DFT results

Compound & Symmetry & Case & Method & Remark & Result \\
\hline
an extra Ru atom in amorphous Ta4N & - & relaxed from the largest voids, mean over sites & r²SCAN & a learned potential made the glass & net Bader charge on Ru in the relaxed resting position -1.52 e; Ru Bader volume at the local minimum 19.5 Å^3; m_Ru at the local minimum 0.0 Bohr magnetons; equilibrium distance between Ru and the closest atom 2.44 Å \\
bare (0001)-oriented ruthenium surface & - & surface Ru atom (bonded to 9 Ru, and to 2 C and Mo of the adsorbate; 0.2 Å above the adsorbate-free surface's top heavy atom; one of 2 alike) beside intact adsorbed Mo(C6H6)2, coverage 0.99 per nm² & r²SCAN on r²SCAN+rVV10 geometries & partly dissociated, with a bond stretched by over 18%; at best metastable, as a reacted form is lower & ground-state QTAIM charge of Ru 0.08 e; Bader charge on Ru in the core-hole state, including the charge of the hole -0.21 e \\
tungsten disilicide (WSi$_{2}$) & I4/mmm & Ru-on-Si substitution & r²SCAN & - & Ru Bader charge -0.54 e; magnetic moment on the Ru atom 0.0 Bohr magnetons; defect relaxation volume 5.2 Å^3; minimum Ru-W distance 2.50 Å; minimum Ru-Si distance 2.51 Å \\
nickel monoaluminide (NiAl) & Pm$\bar{3}$m & vacancy-mediated Ru diffusion, on Ni's site, paired with a vacancy of Ni & r²SCAN & - & Bader charge of Ru in the lowest-energy configuration -3.14 e; magnetic moment of the ruthenium atom in the minimum-energy configuration 0.0 Bohr magnetons; ΔV$_{rel}$ (ground state) 0.7 Å^3; minimum Ru-Al distance in the ground state 2.51 Å; minimum Ru-Ni distance in the ground state 2.86 Å \\
bare RuAl (110) substrate & - & surface Ru atom (bonded to 6 Al and 4 Ru, and to F of the adsorbate; level with the adsorbate-free surface's top heavy atom) beside intact adsorbed WF6, coverage 1.00 per nm² & r²SCAN on r²SCAN+rVV10 geometries & partly dissociated, with a bond stretched by over 18%; at best metastable, as a reacted form is lower & ground-state QTAIM charge of Ru -1.57 e; Bader charge on Ru in the core-hole state, including the charge of the hole -1.42 e \\
Ru atom occupying an Ta site in amorphous Ta$_{50}$Si$_{20}$N$_{30}$ & - & mean over sites & r²SCAN & a learned potential made the glass & net Bader charge of Ru -0.41 e; atomic volume of Ru from Bader analysis 17.4 Å^3; local magnetic moment of Ru 0.0 Bohr magnetons; d$_{NN}$ of Ru 2.08 Å \\
bare (001) surface of C54-TiSi$_{2}$ & - & Ru atom (bonded to 6 C, and to 2 Si and 2 Ti of the surface) of intact adsorbed RuCp2, coverage 0.64 per nm² & r²SCAN on r²SCAN+rVV10 geometries & the thin slab distorts; the surface is metastable, as it has a lower form; partly dissociated, with a bond stretched by over 18% & ground-state QTAIM charge of Ru -0.22 e; Bader charge on Ru in the core-hole state, including the charge of the hole -0.48 e; change in adsorbate Bader electron population from the ground state to the core-hole state (overestimates electron transfer) 1.05 \\
Ru interstitial in a-Zn$_{2}$SiO$_{4}$ & - & charge -1, mean over cells' lowest sites & r²SCAN & a learned potential made the glass; charge or spin leaves the guest in some cells & net Bader charge of Ru 0.32 e; total spin moment M$_{tot}$ 1 Bohr magnetons \\
hydroxylated monoclinic HfO2(-111), with 2.3 terminal OH and 2.3 bridging OH per nm² & - & Ru atom (bonded to 7 C) of intact adsorbed tricarbonyl(1,3-cyclohexadiene)ruthenium, coverage 0.76 per nm² & r²SCAN on r²SCAN+rVV10 geometries & - & ground-state QTAIM charge of Ru 0.76 e; Bader charge on Ru in the core-hole state, including the charge of the hole 0.37 e; change in adsorbate Bader electron population from the ground state to the core-hole state (overestimates electron transfer) 0.09 \\
extra ruthenium atom in organosilicate glass (SiCOH) in which every Si bears one methyl group & - & charge 0, mean over cells & r²SCAN & the glass is a bond-switching model; a saddle is unconfirmed; an electronic state is unsure & Bader charge of Ru at the highest-energy point of the migration path 0.24 e; net spin moment at the transition state of migration 0.7 Bohr magnetons; distance from Ru to its nearest atom at the transition state of migration 1.77 Å; glass strain energy at the top of the migration barrier 7.32 eV \\
Ru interstitial in a-HfAl$_{2}$O$_{5}$ & - & charge 0, mean over cells' lowest sites & r²SCAN & a learned potential made the glass & net Bader charge of Ru 0.24 e; total spin moment M$_{tot}$ 0 Bohr magnetons \\
Ru interstitial in a-Ru$_{72}$B$_{28}$ & - & relaxed from the largest voids, mean over sites & r²SCAN & a learned potential made the glass & net Bader charge on Ru in the relaxed resting position 0.01 e; Ru Bader volume at the local minimum 13.4 Å^3; m_Ru at the local minimum 0.0 Bohr magnetons; equilibrium distance between Ru and the closest atom 2.18 Å \\
vanadium nitride (VN) & P$\bar{6}$m2 & Ru interstitial migration & r²SCAN & - & net Bader charge of the Ru atom in the transition state 0.17 e; magnetic moment of Ru at the transition state 0.0 Bohr magnetons; relaxation volume at the saddle point 23.3 Å^3; shortest Ru-N interatomic distance at the saddle point 1.81 Å; shortest Ru-V interatomic distance at the saddle point 2.03 Å \\
Ru interstitial in a-Ru$_{37}$Ta$_{37}$N$_{26}$ & - & relaxed from the largest voids, mean over sites & r²SCAN & a learned potential made the glass & net Bader charge on Ru in the relaxed resting position -0.19 e; Ru Bader volume at the local minimum 16.1 Å^3; m_Ru at the local minimum 0.0 Bohr magnetons; equilibrium distance between Ru and the closest atom 2.14 Å \\
Ru atom occupying an Ta site in amorphous Ru$_{50}$Ta$_{50}$ & - & mean over sites & r²SCAN & a learned potential made the glass & net Bader charge of Ru -0.55 e; atomic volume of Ru from Bader analysis 17.1 Å^3; local magnetic moment of Ru 0.0 Bohr magnetons; d$_{NN}$ of Ru 2.55 Å \\
single Ru atom on freestanding 1T-PtS$_{2}$ monolayer with two S vacancies at nearest sites on opposite faces & - & where it lands & r²SCAN+rVV10 & - & net Bader charge of Ru 0.48 e; atomic moment of ruthenium by Hirshfeld analysis 1.99 Bohr magnetons; total spin moment M$_{tot}$ 2 Bohr magnetons; shortest Ru-Pt distance 2.50 Å \\
a-SiO$_{2}$ with CH$_{3}$ bonded to surface Si at 4.1 groups/nm² & - & Ru atom (in O4Ru; bonded to 4 O) of reacted RuO4 (turned into CH3O4Ru (with CH3 from the slab, on Si)), coverage 0.69 per nm² & r²SCAN on r²SCAN+rVV10 geometries & one small patch, and a learned potential made the glass; other products may be lower & ground-state QTAIM charge of Ru 1.94 e \\
Ru interstitial in a-LaAlO$_{3}$ & - & charge -1, mean over cells' lowest sites & r²SCAN & a learned potential made the glass & net Bader charge of Ru -0.48 e; total spin moment M$_{tot}$ 1 Bohr magnetons \\
bare Pnma-NiSi(010) (shortest cell edge along b) & - & Ru atom (bonded to 4 O, and to Ni of the surface) of intact adsorbed RuO4, coverage 0.89 per nm² & r²SCAN on r²SCAN+rVV10 geometries & the thin slab distorts; the surface is metastable, as it has a lower form; partly dissociated, with a bond stretched by over 18%; at best metastable, as a reacted form is lower & ground-state QTAIM charge of Ru 1.24 e; Bader charge on Ru in the core-hole state, including the charge of the hole 0.84 e; ground-state μ$_{spin}$(Ru) -0.77 Bohr magnetons; local spin moment of Ru in the presence of the core hole 0.00 Bohr magnetons; change in adsorbate Bader electron population from the ground state to the core-hole state (overestimates electron transfer) 1.16 \\
Ir(111), with a quarter layer of O in fcc hollows (2×2) & - & Ru atom (in C14H17Ru; bonded to 10 C) of the adsorbed product of the step Ru(EtCp)2 → C14H17Ru* + H* (Ru(EtCp)2 dissociates at a C-H bond of an ethyl's CH3), coverage 0.98 per nm² & r²SCAN on r²SCAN+rVV10 geometries & the product may have lower forms & ground-state QTAIM charge of Ru 0.61 e; Bader charge on Ru in the core-hole state, including the charge of the hole 0.38 e; change in adsorbate Bader electron population from the ground state to the core-hole state (overestimates electron transfer) 0.50 \\
Ru interstitial in a-Si$_{2}$N$_{2}$O & - & charge 0, mean over cells & r²SCAN & a learned potential made the glass & Bader charge of Ru at the highest-energy point of the migration path 0.07 e; net spin moment at the transition state of migration 1.3 Bohr magnetons; distance from Ru to its nearest atom at the transition state of migration 2.13 Å; glass strain energy at the top of the migration barrier 2.13 eV \\